Computed values

## InB4P4Sb (No. 44)
r2SCAN meta-GGA results
ρ: 4.418 g/cm3
average nearest-neighbour interatomic distance: 2.084 Å
lattice parameter along the a axis: 3.439 Å
lattice parameter b: 3.447 Å
c: 25.61 Å
⟨d⟩ from the In site to its 4 NNs: 2.476 Å